Calculated properties

At the r2SCAN with a full core hole level, an O atom (neighbours In at 2.03 Å (which has 4 O), In at 2.04 Å (4 O), In at 2.12 Å (6 O); 1.82 Å from the defect) at an O vacancy (charge +2; the missing O was bonded to 3 In and 1 Ga; nearest metals In at 2.3 Å, Ga at 2.4 Å, In at 2.5 Å, In at 3.2 Å and Ga at 3.5 Å) in a-InGaO (In:Ga = 2:1) (remark: such values missed their lab check; a learned potential made the glass) shows a shift of the onset of the O K-edge absorption (relative to the same atom without the defect) of 0.31 eV and a shift of the centroid of the O K-edge absorption (relative to the same atom without the defect) of -0.10 eV.

According to r2SCAN ΔSCF on r2SCAN+rVV10 geometries, an I atom (bonded to Hf, and to Zr of the surface; I-Hf 2.93 Å, I-surface Zr 3.20 Å) of intact adsorbed HfI4 on bare monoclinic ZrO2(-111) (coverage 0.75 per nm²) (remark: not checked against measurements) has a core-level I 3d5/2 binding-energy shift (relative to I bonded to Hf in gaseous HfI4) of -2.31 eV, an initial-state part of the I 3d5/2 shift (relative to I bonded to Hf in gaseous HfI4) of -1.23 eV and a final-state (screening) part of the I 3d5/2 shift (relative to I bonded to Hf in gaseous HfI4) of -1.08 eV.

At the RPBE level, GaSb (gallium antimonide) [F$\bar{4}$3m] (in compression along [111], other stresses relaxed) (remark: not checked against measurements; in r2SCAN an instability sets in before the peak) shows an ideal compressive strength (first peak of the true stress) of 11.7 GPa and an engineering compressive strain at the peak stress of 17 %.

According to r²SCAN, Rh [Fm-3m] (under a constant hydrostatic pressure of 4 GPa, in tension along [111], other stresses relaxed, stress and strain counted from the hydrostatic state) (remark: run without spin, though a magnetic state lies lower at the highest stress; past the first instability in r2SCAN) has a distance between the Rh-Rh neighbours that the load stretches most (at 10% tensile strain) of 2.842 Å, a distance between the Rh-Rh neighbours that the load stretches most (at 12.5% tensile strain) of 2.886 Å, a distance between the Rh-Rh neighbours that the load stretches most (at 15% tensile strain) of 2.930 Å, a distance between the Rh-Rh neighbours that the load stretches most (at 17.5% tensile strain) of 2.975 Å, a distance between the Rh-Rh neighbours that the load stretches most (at 20% tensile strain) of 3.020 Å and a distance between the Rh-Rh neighbours that the load stretches most (at 22.5% tensile strain) of 3.065 Å.

According to transition-state theory with Eckart tunneling on PW6B95-D3(BJ)//ωB97X-D3(BJ), the O-transfer channel of the gas-phase Ru(CH$_2$CHCHCH$_2$)(CO)$_2$ + N$_2$O reaction leading to RuO(CH$_2$CHCHCH$_2$)(CO)$_2$ + N$_2$ (remark: the same calculation in ωB97M-V missed its lab check on rates; a far lower saddle may exist) has a log10 of the rate constant in cm³ molecule⁻¹ s⁻¹ (100 °C, high-pressure limit) of -31.0, a log10 of the rate constant in cm³ molecule⁻¹ s⁻¹ (200 °C, high-pressure limit) of -27.3, a log10 of the rate constant in cm³ molecule⁻¹ s⁻¹ (300 °C, high-pressure limit) of -24.8 and a log10 of the rate constant in cm³ molecule⁻¹ s⁻¹ (400 °C, high-pressure limit) of -23.1.

At the harmonic transition-state theory on optB88-vdW//rev-vdW-DF2 level, the dissociation of adsorbed Co(CH$_2$CHCH$_2$) into adsorbed Co(CH$_2$CHCH) and H on the Co/Si-terminated CoSi$_2$(110) surface (remark: the same calculation in rev-vdW-DF2 missed its lab check on barriers; the surface itself rearranges) shows a log10 of the forward rate constant in s⁻¹ (200 °C) of 5.6, a log10 of the forward rate constant in s⁻¹ (300 °C) of 6.8, a log10 of the forward rate constant in s⁻¹ (400 °C) of 7.7 and a log10 of the backward rate constant in s⁻¹ (300 °C, per site at unit coverages) of 8.0.

According to r²SCAN, an O atom (bonded to 2 Ga and 1 Zn; 3.09 Å from the defect) at an O vacancy with one H 2.2 Å away (charge -1; as H on metal; the missing O was bonded to 2 Ga and 1 Zn; the metals nearest to the vacant site are Ga at 1.6 Å, Ga at 1.6 Å, Zn at 2.1 Å, Ga at 3.2 Å and Zn at 3.4 Å) in non-crystalline InGaZnO$_4$ formed by cooling at 3 kelvin per picosecond (remark: such values missed their lab check; a learned potential made the glass; metals trap two of the electrons, and in HSE06 such forms are almost never as stable as charge +1) has a quadrupole coupling C_Q of ¹⁷O of 5.01 MHz and a field-gradient asymmetry η of 0.58.

At the r2SCAN on a learned potential's geometries level, a single B atom inserted into amorphous WSi$_2$ (mean over cells) (remark: a learned potential made the glass) shows a mean hop length along the easiest endless path of 1.3 Å.

At the HSE06 on r2SCAN geometries level, an extra Hf atom in hydrogenated amorphous silicon nitride (SiN:H) with 20% H (mean over cells' lowest sites) (remark: not checked against measurements; the glass is a bond-switching model) shows a transition level above valence band (+4/+2) of 1.03 eV and a transition level above valence band (+2/0) of 1.99 eV.

At the r2SCAN ΔSCF level, a Ga atom (neighbours O at 1.79, 1.79, 1.87 and 1.94 Å; nearest metal Ga at 2.69 Å; 2.29 Å from the defect) at interstitial H (charge +1; as a hydroxyl; nearest metals Ga at 2.3 Å, Ga at 2.5 Å, In at 2.5 Å, Ga at 2.6 Å and Ga at 3.0 Å) in a-InGaO (In:Ga = 1:5) (remark: not checked against measurements; a learned potential made the glass; without the cell's charged background, about 0.2 eV higher per unit of positive charge) shows a core-level Ga 2p binding-energy shift (relative to its element's mean in the defect-free film) of -0.05 eV.

According to r2SCAN+rVV10, a perovskite cell of 8 BaTiO$_3$ units with co-substitution of 1 Ba by La and 1 Ti by Sc (one quasi-random cell, stress-free, space group R3m) (remark: not checked against measurements) has a share of O in the valence band edge of 0.99, a share of Ti in the conduction band edge of 0.88 and a share of O in the conduction band edge of 0.10.

At the HSE06 + one-dimensional multiphonon theory level, an Al–Al defect pair (Al$_\text{Hf}$–Al$_\text{Hf}$) in baddeleyite-type hafnium oxide (net spin 2 μB at charge +2 and 1 μB at charge +1) (remark: the same atoms are lower as another defect; the host also self-traps holes; from an extrapolated curve; such values missed their lab check badly, and real capture can be far faster) shows a direct multiphonon capture cross-section at 300 K (hole capture at charge +1) of 1.3e-19 cm², a direct multiphonon capture cross-section at 150 K (hole capture at charge +1) of 5.4e-22 cm², a direct multiphonon capture cross-section at 450 K (hole capture at charge +1) of 1.6e-18 cm², a direct multiphonon capture coefficient at 300 K (hole capture at charge +1) of 8.6e-13 cm³/s and an activation energy of the capture cross-section near 300 K (hole capture at charge +1) of 0.18 eV.

At the GGA-PBEsol level, the band of the antisymmetric Hf-O stretch of O bonded to Hf and Si (mixed with the Si-O stretch of O bonded to Hf and Si; one mode per cell) at the reacting site after the step O-H* + O-HfCl3* → (O)2HfCl2* + HCl (earlier: HfCl4 binds at O-H and loses Cl as HCl) on Si(100)-(2×1) with coadsorbed OH and H (one pair per dimer, all OH along one edge of the dimer row) (1.2 nm² cell) (remark: not checked against measurements; the product may have lower forms) shows an infrared intensity (per cell, field normal to the surface) of 0.1 km/mol.

According to GGA-PBEsol, Cl randomly substituted for Al in CuAl$_2$ (copper dialuminide) [I4/mcm] (11.9 per 100 lattice sites, or 18% of the Al sites) (remark: the lattice partly rebuilt itself on relaxing; a cell changed shape, which a film might not allow) has a root-mean-square displacement of the atoms from their lattice sites of 0.70 Å and a largest principal strain against the perfect crystal at equal volume (in any cell, uncertain by up to 2 points) of 3.6 %.

At the DD-r2SCAN level, Mg on Si's site in 3C-SiC [F-43m] (net spin 3 μB at charge +1 and 2 μB at charge 0) (remark: such values missed their lab check) shows a vertical emission energy if radiative (electron capture at charge +1) of 1.62 eV, a vertical photoionization energy (electron release from charge 0) of 2.33 eV, a vertical emission energy if radiative (hole capture at charge 0) of 0.27 eV and a vertical photoionization energy (hole release from charge +1) of 0.98 eV.

At the rev-vdW-DF2 level, CCC* on Al/Ru-terminated RuAl(110) shows a shortest bond from adsorbate C to surface Ru of 1.90 Å, a shortest bond from adsorbate C to surface Al of 2.19 Å and a longest C-C bond length within the adsorbate of 1.37 Å.

According to HSE, an N dangling bond (two Si back-bonds) carrying added H in the interface region of Si$_3$N$_4$ on polar Al$_{0.25}$Ga$_{0.75}$N (1.8 Å into the amorphous Si3N4 from interface 2, the N face, (000-1), of Al0.25Ga0.75N against Si3N4) (remark: one site in one model; shallow levels aren't counted; a lower structure may be missing) has a stable charge across the gap of Al0.25Ga0.75N of 0.00 e.

According to HSE, H_i defect in amorphous In-Si oxide, cation ratio In:Si = 14:1 (Fermi level at the conduction band minimum, against ½H2) (remark: a learned potential made the glass; the activation energy is too high, to judge by measurements on In-Ga-Zn oxides) has a standard deviation over samples of the lowest formation energy plus long-range migration barrier (charge +1) of 0.06 eV.

According to r2SCAN with a full core hole, the mean spectrum of 8 random O atoms in amorphous Ga-Zn oxide (Ga:Zn = 2:1) (defect-free, quenched sample 5, 1 eV broadening, energy scale calibrated to ZnO's measured peak) (remark: such values missed their lab check; a learned potential made the glass) has an onset of the O K-edge absorption (where the cross-section reaches 0.25 Mb) of 532.67 eV, a centroid of the O K-edge absorption (over 528 to 548 eV) of 538.69 eV, a peak energy of the O K-edge absorption (1st of 2 peaks) of 534.7 eV and a peak energy of the O K-edge absorption (2nd of 2 peaks) of 537.5 eV.

According to HSE06 on r2SCAN geometries, an O atom (bonded to 1 In and 2 Ga; to 2 In and 2 Ga without the defect; 3.63 Å from the defect) at an O vacancy holding one H (charge -1; as H on metal; the missing O was bonded to 1 In and 3 Ga; nearest metals Ga at 1.7 Å, Ga at 1.9 Å, Ga at 2.2 Å, In at 2.5 Å and Ga at 3.4 Å) in a-InGaO (In:Ga = 1:2) (remark: such values missed their lab check; a learned potential made the glass; it may ionize in a larger cell; metals trap two of the electrons, and in HSE06 such forms are almost never as stable as charge +1) has a quadrupole coupling C_Q of ¹⁷O of 5.54 MHz.

At the r2SCAN molecular dynamics level, the Sb recoil in Sb$_2$Te$_3$ (antimony telluride) (tetradymite structure, bonded to 6 Te, 140-atom cell at 0 K, at r2SCAN+rVV10's lattice, kicked along [-1 0.39 0.61 0.14], 19° from pointing at a bonded neighbour, on a line that passes 1.0 Å from the Te atom 2.8 Å ahead, one trajectory after a recoil of 20.6 eV) shows a kinetic energy of the struck atom (at 77.94 fs) of 3.24 eV, a kinetic energy of the struck atom (at 114.58 fs) of 0.88 eV, a kinetic energy of the struck atom (at 170.48 fs) of 0.21 eV, a kinetic energy of the struck atom (at 259.51 fs) of 0.16 eV, a kinetic energy of the struck atom (at 387.01 fs) of 0.52 eV and a kinetic energy of the struck atom (at 574.51 fs) of 0.46 eV.

At the HSE level, F on O's site next to F on O's site in Si2N2O [Cmc21] (charge -1, spin 1/2, about Cs symmetry, nucleus: Si with 3 N at 1.74 to 1.77 Å, 2.94 Å from the atom with the most spin, mean of 2 alike) (remark: this charge is never the stable one; the isotropic part lacks core polarization) shows an isotropic ²⁹Si hyperfine coupling a of -11.4 MHz and an axial ²⁹Si hyperfine coupling b (A∥ = a + 2b) of -0.87 MHz.

According to LAK on r2SCAN geometries, Ti-doped ZnO (P63mc, 6.25% of Zn sites substituted, 2.6×10²¹ cm⁻³) (periodic array of neutral dopants, at the undoped r2SCAN lattice, site symmetry m, no spin-orbit coupling) (remark: not checked against measurements; another form is close in energy, and other methods may prefer it) has a magnetic moment per dopant of 1.02 μB, a magnetic moment on Ti of 0.88 μB and a magnetic moment on Ti's neighbors of 0.01 μB.

At the rev-vdW-DF2 level, substitutional Cu at the Ni site 1.4 Å below the Al-terminated NiAl(100) surface shows a height of Cu above the clean surface's top atoms of -1.47 Å, a displacement of Cu from the lattice site of 0.11 Å, a distance from Cu to the nearest Al of 2.51 Å, a distance from Cu to the nearest Ni of 2.81 Å, a Bader charge of Cu of -1.33 e and a largest displacement of a host atom of 0.06 Å.

At the harmonic transition-state theory on optB88-vdW//rev-vdW-DF2 level, the reaction Zr(CH3O)(MeCp)(CH3)* → Zr(MeCp)(CH3)* + CH3O* on Al-terminated D023-ZrAl3(110) (remark: the same calculation in rev-vdW-DF2 missed its lab check on barriers) shows a log10 of the forward rate constant in s⁻¹ (200 °C) of 5.3, a log10 of the forward rate constant in s⁻¹ (300 °C) of 6.6, a log10 of the forward rate constant in s⁻¹ (400 °C) of 7.6 and a log10 of the backward rate constant in s⁻¹ (300 °C, per site at unit coverages) of 4.3.

At the HSE06 on r2SCAN+rVV10 geometries level, polar orthorhombic (Pca21) ZrO2 with La on 6.25% of the cation sites and compensating vacancies on 1.56% of the O sites ((111) film at +2% biaxial strain, one quasi-random Zr30La2O63 cell, lowest unconstrained path found for polarization reversal in 32 formula units) shows a theoretical band gap (at the transition state) of 4.8 eV.

According to PBE0-D3(BJ) on r2SCAN+rVV10 geometries, the reaction Si-O + CH3OH → Si-OCH3 + H-O of one molecule with one Si-O bond in H-containing amorphous SiOCN (11 at.% H, simulated as Si$_{40}$O$_{40}$N$_{18}$C$_{10}$H$_{14}$) (at one 1.68 Å bond picked for a low product, with the attacked Si bonded to 2 O, 1 N and 1 C, and the leaving O to 2 Si at an angle of 153° to the bond) (remark: barely checked against measurements; the glass is a bond-switching model; probably about 0.2 eV too low, to judge by coupled cluster on molecules) has a transition-state energy (relative to the free gas and the empty glass) of 0.71 eV and an activation barrier (from the molecule's lowest state beside the bond) of 1.43 eV.

At the rev-vdW-DF2 level, an ordered monolayer of the thiol C12H26S (R-SH → RS* + H*, R = dodecyl, H* on a surface anion) on bare tetragonal SrTiO3(001), TiO2-ended (4.95 molecules per nm², 3 per cell) (remark: this kind of calculation missed its lab check; such changes were mostly too negative; protons moved, so the layer isn't quite the equation's product) shows a change in work function on coating (the step in the vacuum level, with no band bending) of -0.38 eV.

According to r2SCAN+rVV10, a slab of Pca2_1 Hf$_{0.5}$Zr$_{0.5}$O$_2$(111) in contact on both sides with the (111) surface of short-circuited iridium electrodes (6 cation planes thick, ordered alloy, fcc Ir strained to fit the film, abrupt single-domain model, polarization counted from cubic fluorite, with 1 O removed for each outermost cation at its top interface, polarized toward the top interface) (remark: not checked against measurements) has an out-of-plane polarization in the film's middle as a share of the bulk's of 74 %.

According to binary-encounter-Bethe (BEB) theory on G0W0 levels//ωB97X-D3(BJ), gaseous WPhCl5 (name: pentachloro(phenyl)tungsten) (remark: not checked against measurements) has an electron-impact ionization rate coefficient (Maxwellian electrons, kT = 2 eV) of 9.7e-16 m³/s, an electron-impact ionization rate coefficient (Maxwellian electrons, kT = 3 eV) of 8e-15 m³/s, an electron-impact ionization rate coefficient (Maxwellian electrons, kT = 5 eV) of 5.2e-14 m³/s and an electron-impact ionization rate coefficient (Maxwellian electrons, kT = 10 eV) of 2.7e-13 m³/s.

At the r²SCAN level, V_Ga near the Al$_2$O$_3$/In$_{0.5}$Ga$_{0.5}$As(110) interface (5.0 Å into the In0.5Ga0.5As from interface 1, the upper (110) face of In0.5Ga0.5As against Al2O3, at a site bonded to 4 As, Fermi level at the VBM of In0.5Ga0.5As, against α-Ga) (remark: one site in one model; not converged with the cell's size; not checked against measurements) shows a formation energy (charge -2) of 3.16 eV.

At the r2SCAN+rVV10 level, a lone O$_2$ molecule on free-standing monolayer h-BN with a 13-atom three-ring hole centred on one B, each of its 9 rim atoms carrying one H (in its physisorption well) shows a largest displacement of an atom of the sheet of 0.15 Å and a net spin moment of 2 μB.